According to r2SCAN+rVV10, pseudomorphic Al/W(100) (2-layer film) (remark: the slab's magnetism may be an artefact) has a work function (WF) of 4.32 eV, a shortest adlayer–W(substrate) interatomic distance, first adlayer of 2.67 angstrom, a mean Bader charge per first-layer atom of 1.09 e and an abs(μ_spin) per atom (Hirshfeld, top layer) of 0.00 Bohr magnetons.
At the r2SCAN+rVV10 level, N2O adsorbed on α-cristobalite SiO2(101) with 2.4 –OSi(CH3)3 and 2.4 –OH per nm² (molecular adsorbate, areal density 0.61 nm⁻²) (remark: not checked against measurements; one of several forms of this termination; at best metastable, as a reacted form is lower in r2SCAN+rVV10) shows an adsorption energy (negative if bound) of -0.37 eV.
At the ωB97M-V//ωB97X-D3(BJ) level, gaseous HfCl4(NH3) (name: amminetetrachlorohafnium) shows a Cl 3p contribution to the orbital from which the electron is removed in vertical ionisation of 99 % and a root-mean-square (RMS) radius of the orbital from which the electron is removed in vertical ionization of 2.2 angstrom.
According to harmonic transition-state theory on RPBE//rev-vdW-DF2, cyclo[C(C(C)(CH2))CCHC(CH2)CHCH]* + O* → cyclo[C(C(C)(CH2))CCC(CH2)CHCH]* + OH* on Ru(10-15) has a log10 k_b (s⁻¹ per site, unit coverages) at 300 °C of 1.0.
At the RPBE//r2SCAN+rVV10 level, the reaction Ge-H* + HfCl4 → Ge-HfCl3* + HCl (ligand exchange on a hydrogen-ended surface) on Ge(100)-(2×1)-H with singly H-terminated dimer atoms (in-plane supercell area 1.28 nm²) (remark: not checked against measurements) shows a transition-state energy relative to the adsorbed state of 1.41 eV, a TS energy vs. separated reactants of 1.92 eV, a reverse barrier from the adsorbed products of 0.24 eV and an overall barrier height, largest energy difference between any state and a later, higher one, counting desorption of 1.92 eV.
According to r2SCAN+rVV10, (Al, P) co-doped monoclinic Hf0.5Zr0.5O2 (P21/c) with 9.38% Al and 9.38% P on the cation sites (fully relaxed Hf13Zr13Al3P3O64 supercell, one special quasi-random structure) has an effective coordination number of P of 4.0, a mean bond length around P of 1.551 angstrom, an effective coordination number of O of 2.7 and a mean bond length around O of 1.985 angstrom.
According to r2SCAN on HSE06 geometries, N replacing O in HfO2 (No. 29) (charge 0, spin 1/2, on the O site with 3 Hf at a mean 2.10 Å, about C1 symmetry, nucleus: Hf with 1 N at 2.10 Å and 6 O at 2.11 to 2.24 Å, 2.1 Å from the atom with the most spin) (remark: the electron may be partly the host's own) has a site spin magnetisation (Voronoi-cell integration) of -0.004 electrons.
At the r²SCAN level, a free-standing [100] nanowire (d = 1.19 nm) of TiN (No. 225) (50 atoms per unit cell, composition Ti25N25) shows a fractional coordination loss 1 − ⟨Z⟩/Z_bulk of the ideal cut (neighbors within 2.54 Å) of 13 % and a ratio of undercoordinated to total atoms N_uc/N_tot for the ideal bulk truncation of 64 %.
At the harmonic transition-state theory on rev-vdW-DF2 level, the reaction AlH2(Me-amd)* → AlH2* + Me-amd* on Al/Ni-terminated NiAl(110) (Me-amd: N,N'-dimethylacetamidinate) (remark: this method missed its lab check on barriers) shows a log10 of the forward rate coefficient in s⁻¹ at 200 °C of 3.0, a log10 of the forward rate coefficient in s⁻¹ at 300 °C of 4.2, a log10 of the forward rate coefficient in s⁻¹ at 400 °C of 5.1, a log10 k_b (s⁻¹ per site, unit coverages) at 300 °C of 10.8 and a base-10 logarithm of the reactive sticking coefficient at 300 °C of 0.0.
At the DD-PBE0 on HSE06 geometries level, a carbon–silicon divacancy in beta-SiC (3C polytype, charge 0, spin 1, about C3v symmetry, nucleus: Si with 4 C at 1.88 to 1.89 Å, 4.67 Å from the atom with the most spin, mean of 6 alike) (remark: the isotropic part lacks core polarization) shows a Fermi-contact hyperfine coupling a for silicon-29 of -1.89 MHz and an axial component b of the ²⁹Si hyperfine tensor (A∥ = a + 2b) of -0.46 MHz.
According to r2SCAN+rVV10, planar-constrained hexagonal h-AlN with 8.33% of the cations replaced by Ca and 8.33% by Si (film constrained in plane to the (0001) net of the wurtzite phase, equibiaxial strain -3%, alloy modeled by one Al40Ca4Si4N48 SQS) has a Bader charge of Al (average) of 2.49 e, a Bader charge of Ca (average) of 1.43 e, a Bader charge of Si (average) of 3.12 e and a Bader charge of N (average) of -2.45 e.
According to HSE06, wurtzite GaN with B on 2.08% of the cation sites (stress-free, one quasi-random Ga47BN48 cell) (remark: the same calculation in r2SCAN+rVV10 missed its lab check) has an ε_xx^∞ (x ⊥ c) of 5.09 and an electronic contribution-only relative permittivity ε_∞,33, 3 ∥ c of 5.23.
According to r2SCAN+rVV10, single-layer MoS2 after substitution of 5.7 S/nm² by F (1.40 nm² slab cell) (remark: a rebuilt layer, which a real surface needn't reach) has a ⟨q_Bader⟩, added F, CN_Mo = 3 of -0.75 e and an average F–Mo distance for added F with 3 bonded Mo neighbours of 2.242 angstrom.
According to r2SCAN+rVV10//rev-vdW-DF2, the reaction MoCl4(g) + 4 SiH3Cl(g) → MoSi2(s) + 2 SiCl4(g) + 6 H2(g) (remark: this method missed its lab check, putting depositions too far uphill) has an electronic energy of reaction of -4.50 eV, a ΔG at 200 °C with each gas at 1 bar of -5.56 eV, a ΔG at 300 °C with each gas at 1 bar of -5.74 eV and a ΔG at 400 °C with each gas at 1 bar of -5.93 eV.
At the HSE06 level, N replacing O paired with a Zn-on-Ga antisite in InGaZnO4 (No. 10) (Ga and Zn ordered in rows, charge +1, spin 1/2, on the O site with 2 Ga and 2 Zn at a mean 1.99 Å, about Cs symmetry, nucleus: Zn with 4 O at 1.91 to 2.01 Å, part of the defect, 3.16 Å from the atom with the most spin) (remark: this charge is never the stable one; the isotropic part lacks core polarization) shows a ⁶⁷Zn isotropic hyperfine interaction A_iso of -0.27 MHz and a b(⁶⁷Zn) (hyperfine convention A∥ = a + 2b) of 0.10 MHz.
At the r2SCAN with HSE06 band edges level, C on O's site in HfZrO4 (P-1) (an ordered alloy, on the 2i site with 1 Hf + 2 Zr + 1 O neighbours at a mean 2.20 Å) (remark: the host's gap may be too narrow) shows a transition level ε(+/3+) measured from the VBM of 2.86 eV, a transition level ε(+/3+) measured down from the CBM of 2.52 eV, a transition level ε(2-/-) measured from the VBM of 3.39 eV and a transition level ε(2-/-) measured down from the CBM of 1.99 eV.
At the ωB97M-V/SMD//B3LYP-D4 level, the third transition state in the aqueous cleavage of the Si-N bond of SiF3-N(SiH3)2 (a cluster model of silicon nitride) by water (helped by NH4⁺) (3 further explicit waters, etchant at 1 mol/L, associative path; at this point: H transfer) shows a Wiberg bond order between the central Si and the leaving N of 0.60, a partial charge on the central Si from IAO population analysis of 1.97 e and an IAO charge q(N) of the leaving atom of -1.22 e.
At the B3LYP-D4/C-PCM level, the second intermediate in the aqueous cleavage of the Si-O bond of SiF3-OB(OH)3⁻ (a cluster model of borosilicate glass) by HF (3 further explicit waters, etchant at 1 mol/L, associative path; at this point: adduct) shows a length of the Si–O bond to the leaving group of 1.696 angstrom.
According to scalar-relativistic PBE0, a neutral P atom interacting with a neutral Ir atom in vacuum (lowest-lying state found, central collision (b = 0), energy in the centre-of-mass frame) (remark: not checked against measurements; lacks spin-orbit coupling, which matters here) has a r_min at 1 eV of 1.591 angstrom, a r_min at 3 eV of 1.543 angstrom, a r_min at 10 eV of 1.433 angstrom, a r_min at 30 eV of 1.268 angstrom, a r_min at 100 eV of 1.039 angstrom and a r_min at 300 eV of 0.814 angstrom.
At the scalar-relativistic CCSD(T) level, a neutral P atom interacting with a neutral Pd atom in vacuum (lowest-lying state found, unrestricted orbitals) (remark: unlike r2SCAN's) shows a difference between the numbers of majority- and minority-spin electrons at 0.3 Å of 1, a difference between the numbers of majority- and minority-spin electrons at 1.5 Å of 1, a difference between the numbers of majority- and minority-spin electrons at 1.6 Å of 1 and a difference between the numbers of majority- and minority-spin electrons at 1.8 Å of 1.
At the RPBE level, an interstitial O atom in Cu2Al3 (No. 164) (remark: not checked against measurements) shows a formation energy relative to the most stable O site in the extreme Cu-rich limit, where a native defect has zero formation energy of 0.83 eV, a formation energy relative to the most stable O site in the extreme Al-rich limit, where a native defect has zero formation energy of 1.15 eV and a formation energy relative to the most stable O site, at the midpoint of the chemical potential range of 0.99 eV.
At the CCSD(T)//ωB97X-D3(BJ) level, the gas-phase dissociation PtMe3 → PtMe2 + CH3 (remark: not checked against measurements) shows a BDE(0 K) of 1.19 eV.
According to r2SCAN+rVV10, the reaction MoO2Cl2 → MoO2Cl* + Cl* at a full inhibitor layer of bis(dimethylamino)dimethylsilane (bound by SiMe2(NMe2)2 → SiC4H12N* + C2H6N*; 1.3 per nm²) on bare W(110) surface (in-plane cell area 1.48 nm²) (remark: not checked against measurements; other bonds change too) has a reaction energy from the separated reactants to the adsorbed products of -4.53 eV.
At the RPBE//r2SCAN+rVV10 level, the reaction Si-H* + InMe3 → Si-InMe2* + CH4 (ligand exchange on a hydrogen-ended surface) on silicon (111) surface with one Si–H bond per top-layer atom (A_cell = 1.15 nm²) (remark: not checked against measurements) shows a transition-state energy above the adsorbed reactants of 1.34 eV, an energy of the transition state with respect to the infinitely separated reactants of 1.52 eV, a reverse barrier from the adsorbed products of 2.21 eV and a largest energy rise from any state to any later state along the reaction coordinate, including product desorption of 1.52 eV.